Antimony on the magnesium site (SbMg) in Rb3MgH5 (I4/mcm) (sublattice concentration 1/4) was studied in DD-r2SCANH, where its calculated widest DOS gap near the Fermi level E_F equals 3.171 eV, its calculated HOMO-LUMO gap equals 3.171 eV, its net spin magnetization integrated over the cell equals 1 Bohr magnetons and its largest local magnetic moment (spin contribution) equals 0.254 Bohr magnetons.